Computed values

According to DFT (PBEsol), KNa2Sb (Fm-3m) (at 6 GPa) (remark: without LO-TO splitting) has a highest optical phonon frequency at Γ of 191 cm-1.